crystal & symmetry & system & method & remark & result \\
\hline
CdI2-type vanadium diiodide & - & +3% uniaxial deformation along [1-100], cell otherwise fixed & rVV10 & - & magnetization M 1.00 μB per atom \\
Cd5HgSTe5 & P3m1 & - & Stillinger-Weber (force field) & - & elastic modulus C44 18.85 GPa; VRH Poisson's ratio 0.300; longitudinal wave velocity of the polycrystalline aggregate 3.450 km s⁻¹; polycrystalline transverse sound velocity 1.843 km s⁻¹; θD from the mean sound velocity 192.5 K \\
Ni₂Al & Cmc2₁ & under an applied pressure of 5 GPa & r2SCAN+rVV10 & - & volume per atom 11.2 A^3/atom \\
WC-type ruthenium monoboride & - & +3.6% biaxial strain parallel to (11-20) & PET-OMAD-S (machine-learned potential) & - & min. optical phonon freq. at Γ (imag. as negative) 440.5 cm⁻¹ \\
Ag2Al2SSe3 & C2 & - & r2SCAN+rVV10+SOC & doubtful & directionally averaged hole effective mass (harmonic mean) 0.571 m₀ \\
LuNi₂Si₂ & I4/mmm & uniaxial strain ε = -1% along [100] & LDA & - & DOS near EF (about ±0.2 eV) 0.610 states/eV per atom \\
MgCaTe2 & P4/mmm & - & r²SCAN & - & average electron effective mass 0.23 m₀ \\
Sc₆InAgZn₄ & I4/mmm & - & r²SCAN & - & min. optical phonon freq. at Γ (imag. as negative) 50.68 cm⁻¹ \\
LaAuGa₂ & R-3m & -3% biaxial strain parallel to (0001) & PET-MAD-S 1.6 (machine-learned potential) & without LO-TO splitting & top zone-centre optical mode 196 cm⁻¹ \\
Co₂GaGe & Fm-3m & - & HSE06 & - & DOS near EF (about ±0.2 eV) 0.259 states/eV per atom; spin polarization near EF -14.41 %; largest local magnetic moment (spin contribution) 1.096 μB \\
CsIrS₂ & P-3m1 & - & GGA-PBEsol & - & ε(0) 12.4 \\
HgCdZn₂Te₄ & P-4m2 & - & mBJ & - & directionally averaged hole effective mass (harmonic mean) 0.268 m₀ \\
MgCd₂ZnSe₄ & P-42m & - & PET-OMAD-S (machine-learned potential) & without LO-TO splitting & top zone-centre optical mode 280 cm⁻¹ \\
lutetium tantalate (LuTaO₄) & P2/c & uniaxial strain ε = +1.6% along [010] & HSE06 & - & theoretical minimum vertical band gap 6.184 eV; E_strained − E_unstrained 0.827 meV per atom; applied uniaxial stress (σ > 0 for tension) 1.516 GPa \\
Lu₂Sc₂N₂O₃ & Cm & - & GGA-PBEsol & - & volume per atom 13.2 A^3/atom \\
Sc2InGaO6 & P-3m1 & - & WC & - & average electron effective mass 0.29 m₀ \\
Sr₄PbTe₄Se & Cm & - & GGA-PBEsol & - & volume per atom 34.4 A^3/atom \\
K₂NaTlI₄ & P2/m & - & TASK & - & theoretical minimum vertical band gap 5.424 eV \\
Tl₂HfCl₂Br₄ & C2/m & - & GGA-PBEsol & - & volume per atom 29.9 A^3/atom \\
KInO2 & P63/mmc & +1% biaxial strain in the (11-20) plane & r2SCAN+D4 & - & theoretical minimum vertical band gap 2.864 eV \\
Sc₄GeO₈ & C2/m & - & r²SCAN & - & volume per atom 11.9 A^3/atom \\
ZnAl2SnSb4 & I-42m & - & GGA-PBEsol & without LO-TO splitting & top zone-centre optical mode 315 cm⁻¹ \\
Ba₄ZnCd₃Sn₄ & Imm2 & - & SOGGA & doubtful: it includes the strain energy of another functional's geometry & ΔEf -0.54 eV/atom \\
Na₃HF₂ & Immm & uniaxial strain ε = -0.8% along [001] & evGW0@r2SCAN & - & theoretical energy gap 8.82 eV \\